DFT results

- Hf(HBr)NBr₃ adsorbate on the Hf/N-terminated HfN(100) facet: rev-vdW-DF2 (remark: the program warned about an electronic state) shortest bond from adsorbate Hf to surface N 2.20 Å, shortest bond from adsorbate Hf to surface Hf 3.02 Å, shortest bond from adsorbate Br to surface Hf 2.75 Å, shortest bond from adsorbate N to surface Hf 1.98 Å, longest Hf-Br bond length within the adsorbate 2.97 Å, Br-H bond length within the adsorbate 1.44 Å